A Zn atom (bonded to 4 O; 3.78 Å from the defect) at interstitial H (charge -1; as H on metal; nearest metals Zn at 1.7 Å, Zn at 1.7 Å, Ga at 3.3 Å, Zn at 3.5 Å and In at 3.7 Å) in reduced-density amorphous InGaZnO4 (ρ = 5.53 g cm⁻³) was studied in HSE06 on r2SCAN geometries (remark: such values missed their lab check; a learned potential made the glass; usually not the lowest form at this charge), where its nuclear quadrupole coupling constant C_Q of ⁶⁷Zn equals 29.3 MHz.